Computed values

Compound	Space group	Method	Remark	Result
orthorhombic V2Fe2O5F3	Amm2, no. 38	r2SCAN+U	-	maximum local moment m_max 3.71 μB; net magnetization 0.00 T; magnetic energy difference ΔE = E_other − EFM (lowest-energy other order) -18 meV per magnetic atom
rhombohedral RhMnH3	R-3c, no. 167	r²SCAN	-	maximum local moment m_max 3.78 μB; net magnetization 0.00 T; absolute spin polarisation at the Fermi level 0.0 %; magnetic energy difference ΔE = E_other − EFM (lowest-energy other order) -77 meV per magnetic atom
orthorhombic MnMoP	Pnma, no. 62	r²SCAN	-	maximum local moment m_max 3.81 μB; net magnetization 0.00 T; absolute spin polarisation at the Fermi level 0.0 %; magnetic energy difference ΔE = E_other − EFM (lowest-energy other order) -51 meV per magnetic atom
rhombohedral MnCaLi3N3	R-3, no. 148	r2SCAN+rVV10	-	maximum local moment m_max 1.61 μB; net magnetization 0.00 T; magnetic energy difference ΔE = E_other − EFM (lowest-energy other order) -95 meV per magnetic atom
orthorhombic CrSeCl	Pnma, no. 62	GGA-PBE	-	maximum local moment m_max 2.86 μB; net magnetization 0.00 T; magnetic energy difference ΔE = E_other − EFM (lowest-energy other order) -2 meV per magnetic atom
PbCl2-type EuCl2	-	r2SCAN+rVV10	-	maximum local moment m_max 6.87 μB; net magnetization 1.11 T; magnetic energy difference ΔE = E_other − EFM (lowest-energy other order) 1 meV per magnetic atom
orthorhombic V2MnCdO6	Pmma, no. 51	PBE+U	-	maximum local moment m_max 4.11 μB; net magnetization 0.51 T; magnetic energy difference ΔE = E_other − EFM (lowest-energy other order) 3 meV per magnetic atom
orthorhombic PdFeCsF6	Imma, no. 74	r²SCAN	-	maximum local moment m_max 3.97 μB; net magnetization 0.23 T
orthorhombic Mn3Li5O8	F222, no. 22	r2SCAN+U	-	maximum local moment m_max 3.05 μB; net magnetization 0.87 T; absolute spin polarisation at the Fermi level 100 %; magnetic energy difference ΔE = E_other − EFM (lowest-energy other order) 6.2 meV per magnetic atom
triclinic Mn2Na3O5	P-1, no. 2	r2SCAN+U	-	maximum local moment m_max 3.29 μB; net magnetization 0.00 T; magnetic energy difference ΔE = E_other − EFM (lowest-energy other order) -13.9 meV per magnetic atom
orthorhombic NpUSe5	Pmmn, no. 59	r²SCAN	the magnetic order is undecided	maximum local moment m_max 3.64 μB; net magnetization 0.41 T; absolute spin polarisation at the Fermi level 73 %; magnetic energy difference ΔE = E_other − EFM (lowest-energy other order) 1 meV per magnetic atom
ThCo3Zn2	P6/mmm	r²SCAN	-	maximum local moment m_max 1.75 μB; net magnetization 0.00 T; absolute spin polarisation at the Fermi level 0.0 %; magnetic energy difference ΔE = E_other − EFM (lowest-energy other order) -9 meV per magnetic atom
rhombohedral RuMnH2	R-3m, no. 166	r²SCAN	-	maximum local moment m_max 3.55 μB; net magnetization 0.00 T; absolute spin polarisation at the Fermi level 0.0 %; magnetic energy difference ΔE = E_other − EFM (lowest-energy other order) -127.9 meV per magnetic atom
KFe3SiO7	P3	r2SCAN+U	-	maximum local moment m_max 3.96 μB; net magnetization 0.39 T; magnetic energy difference ΔE = E_other − EFM (lowest-energy other order) -202 meV per magnetic atom
K4Mn3NiP4	P-42m	r²SCAN	the magnetic order is undecided	maximum local moment m_max 3.79 μB; net magnetization 0.13 T; absolute spin polarisation at the Fermi level 100 %; magnetic energy difference ΔE = E_other − EFM (lowest-energy other order) -148 meV per magnetic atom
trigonal Mn2CdCl6	P-31m, no. 162	r2SCAN+rVV10	-	maximum local moment m_max 4.45 μB; net magnetization 0.00 T; magnetic energy difference ΔE = E_other − EFM (lowest-energy other order) -1 meV per magnetic atom
tetragonal MnRbSe2	I-4m2, no. 119	r²SCAN	-	maximum local moment m_max 3.94 μB; net magnetization 0.41 T; absolute spin polarisation at the Fermi level 100 %; magnetic energy difference ΔE = E_other − EFM (lowest-energy other order) 34 meV per magnetic atom
Fe3CoPt2	P-3m1	GGA-PBE	-	maximum local moment m_max 2.95 μB; net magnetization 1.68 T; absolute spin polarisation at the Fermi level 79 %; magnetic energy difference ΔE = E_other − EFM (lowest-energy other order) 27 meV per magnetic atom
triclinic V2LiO5	P1, no. 1	r2SCAN+U	the magnetic order is undecided	maximum local moment m_max 0.71 μB; net magnetization 0.13 T; magnetic energy difference ΔE = E_other − EFM (lowest-energy other order) 0.0 meV per magnetic atom
orthorhombic NbCrO4	Imma, no. 74	r2SCAN+U	-	maximum local moment m_max 2.43 μB; net magnetization 0.00 T; magnetic energy difference ΔE = E_other − EFM (lowest-energy other order) -7 meV per magnetic atom
tetragonal AlCuRbF6	P4mm, no. 99	r²SCAN	-	maximum local moment m_max 0.73 μB; net magnetization 0.00 T; magnetic energy difference ΔE = E_other − EFM (lowest-energy other order) -53 meV per magnetic atom
orthorhombic GaSm	Cmcm, no. 63	r²SCAN	4f moments left out	maximum local moment m_max 0.10 μB; net magnetization 0.07 T; absolute spin polarisation at the Fermi level 37 %; magnetic energy difference ΔE = E_other − EFM (lowest-energy other order) 8 meV per magnetic atom
trigonal Nb2MnSr3O9	P321, no. 150	r2SCAN+U	-	maximum local moment m_max 4.16 μB; net magnetization 0.00 T; magnetic energy difference ΔE = E_other − EFM (lowest-energy other order) -4 meV per magnetic atom
L10 CuNi	-	r²SCAN	-	maximum local moment m_max 0.37 μB; net magnetization 0.19 T; absolute spin polarisation at the Fermi level 57 %; magnetic energy difference ΔE = E_other − EFM (lowest-energy other order) 7 meV per magnetic atom
cubic AuLu3N	Pm-3m, no. 221	r²SCAN	-	maximum local moment m_max 0.09 μB; net magnetization 0.10 T; absolute spin polarisation at the Fermi level 70 %; magnetic energy difference ΔE = E_other − EFM (lowest-energy other order) 8 meV per magnetic atom
LiGd6ZnAl2	Cmm2	GGA-PBE	-	maximum local moment m_max 7.49 μB; net magnetization 2.07 T; absolute spin polarisation at the Fermi level 7 %; magnetic energy difference ΔE = E_other − EFM (lowest-energy other order) 21 meV per magnetic atom
tetragonal Fe2Sr4Te4I5	I4/m, no. 87	r2SCAN+rVV10	-	maximum local moment m_max 3.21 μB; net magnetization 0.00 T; magnetic energy difference ΔE = E_other − EFM (lowest-energy other order) -175 meV per magnetic atom
tetragonal Fe2CaSrO5	P4/mmm, no. 123	r²SCAN	-	maximum local moment m_max 3.78 μB; net magnetization 1.04 T
tetragonal Cu2EuKTe4	P4mm, no. 99	r²SCAN	-	maximum local moment m_max 6.84 μB; net magnetization 0.36 T; absolute spin polarisation at the Fermi level 79 %; magnetic energy difference ΔE = E_other − EFM (lowest-energy other order) 0.0 meV per magnetic atom
tetragonal WOsLiO6	P4_2nm, no. 102	r²SCAN	-	maximum local moment m_max 1.17 μB; net magnetization 0.00 T; magnetic energy difference ΔE = E_other − EFM (lowest-energy other order) -138.2 meV per magnetic atom
tetragonal Mn2MgCs2Te4	P4_2/nnm, no. 134	r2SCAN+rVV10	-	maximum local moment m_max 4.32 μB; net magnetization 0.00 T; magnetic energy difference ΔE = E_other − EFM (lowest-energy other order) -79 meV per magnetic atom
triclinic FeCdF6	P-1, no. 2	r2SCAN+U	-	maximum local moment m_max 3.36 μB; net magnetization 0.43 T; magnetic energy difference ΔE = E_other − EFM (lowest-energy other order) 4 meV per magnetic atom